[r²SCAN] orthorhombic Pr₂Ni₂Hg [Cmmm, No. 65]: V/N = 22.1 Å^3/atom
[r2SCAN+rVV10] orthorhombic La₃BiSe₆ [Pnnm, No. 58]: V/N = 28.0 Å^3/atom
[PBEsol] cubic Sc₆Mg₂C [Fm3̄m, No. 225]: V/N = 21.3 Å^3/atom
[r²SCAN] BaCuS3 [P21/c]: V/N = 24.6 Å^3/atom